Calculated properties

Crystal  Symmetry  System  Method  Remark  Result
BiInSe3  C2/m  -  PBE+D3(BJ)  -  cell parameter a 18.82 angstrom; length of lattice vector b 4.043 angstrom; c-axis length 7.049 angstrom; density 7.001 g/cc; mean nearest-neighbour distance 2.773 angstrom; ∠(a, c) of the conventional cell 97.24 degrees
monoclinic AgAlSSe  Cc, #9  (010) surface, slab thickness = 12.5 Å  PBE  -  valence band maximum below the vacuum level 5.77 eV
monoclinic Sb2S3  C2/m, #12  freestanding sheet, thickness 1 layer  SevenNet-0+D3(BJ) (machine-learned potential)  -  formation energy from the elements -0.30 eV per atom
FePdSi2  P21  (001) surface, 4.7 Å film  PBE  doubtful  theoretical VBM–CBM gap 0.22 eV